Simulation summary

[HSE06] chalcopyrite AgGaS2 (I-42d), Bi substituting for Ag, 1 in 8 (remark: doubtful: the cells may differ in a second way, such as a distortion that only some of them made, so their differences needn't come from the stated change): mean distance between the dopant and its 4 nearest neighbours = 2.780 Å
[r2SCAN] AlKS₂ (C2), Pb_Al (site 2 of 2), 1 in 8: mean distance between the dopant and its 4 nearest neighbours = 2.681 Å, volumetric strain based on volume per atom = -2.426 %
[PBEsol] Li₂O (Fm3̄m), P_Li, 1 in 32 (remark: doubtful: a label or description may not fit the structure that was computed): mean distance between the dopant and its 4 nearest neighbours = 2.063 Å
[r2SCAN] Cd7STe6 (R3m), Ga substituting for Cd (site 5 of 7), 1 in 21 (remark: doubtful: the k-mesh, or the interpolation on it, may be too coarse): mean distance between the dopant and its 4 nearest neighbours = 2.648 Å
[r2SCAN] AgBC₄N₄ (P4̄3m), Sb_B, 1 in 4: mean distance between the dopant and its 4 nearest neighbours = 2.222 Å, volumetric strain based on volume per atom = 0.784 %
[r2SCAN] Ca₂SrAs₂ (P3̄m1), Bi_Ca, 1 in 12 (remark: doubtful: a label or description may not fit the structure that was computed): mean distance between the dopant and its 4 nearest neighbours = 3.052 Å
[r2SCAN] SiC (P3m1), Cl_C (site 2 of 5), 1 in 20 (remark: doubtful: the cell, or its vacuum, may be too small for this result): mean distance between the dopant and its 4 nearest neighbours = 2.371 Å
[HSE06] thortveitite-type Sc₂Ge₂O₇, Se_Ge, 1 in 8 (remark: doubtful: a label or description may not fit the structure that was computed): mean distance between the dopant and its 4 nearest neighbours = 1.894 Å
[r2SCAN] Ga₇N₃As₄ (R3), O_N, 1 in 6 (remark: doubtful: a label or description may not fit the structure that was computed): mean distance between the dopant and its 4 nearest neighbours = 2.186 Å
[r2SCAN] CuLaOTe (P4/nmm), Cl_Te, 1 in 8: mean distance between the dopant and its 4 nearest neighbours = 3.233 Å, volumetric strain based on volume per atom = 3.251 %
[r2SCAN] PbO₂ (Pnma), Si_O (4-fold site), 1 in 16: mean distance between the dopant and its 4 nearest neighbours = 1.854 Å, volumetric strain based on volume per atom = 20.30 %
[r2SCAN] Ba₃PAs (Cmmm), Se_As (4-fold site), 1 in 6 (remark: doubtful: the cells may differ in a second way, such as a distortion that only some of them made, so their differences needn't come from the stated change): mean distance between the dopant and its 4 nearest neighbours = 3.294 Å
[r2SCAN] stannite-type ZnCu₂GeSe₄, Si_Se, 1 in 16 (remark: doubtful: the k-mesh, or the interpolation on it, may be too coarse): mean distance between the dopant and its 4 nearest neighbours = 2.339 Å
[HSE06] AuPO₄ (C2/c), Sn_Au, 1 in 6 (remark: doubtful: the cells may differ in a second way, such as a distortion that only some of them made, so their differences needn't come from the stated change): mean distance between the dopant and its 4 nearest neighbours = 2.009 Å
[r2SCAN] AlMg₃Ba₂Ge₄ (P4̄m2), As_Ge (site 1 of 3), 12.5% As (remark: doubtful: the k-mesh, or the interpolation on it, may be too coarse): mean distance between the dopant and its 4 nearest neighbours = 2.715 Å
[r2SCAN] hexagonal CdSe, Bi_Cd, 1 in 18 (remark: doubtful: the k-mesh, or the interpolation on it, may be too coarse): mean distance between the dopant and its 4 nearest neighbours = 2.873 Å